Computed values

* YScO2Se (P21/m), holes: r2SCAN with spin–orbit coupling (PF/τ)_max (300 K) 11 ×10¹⁰ W/(m K² s), (PF/τ)_max (600 K) 25 ×10¹⁰ W/(m K² s), (PF/τ)_max (900 K) 36 ×10¹⁰ W/(m K² s)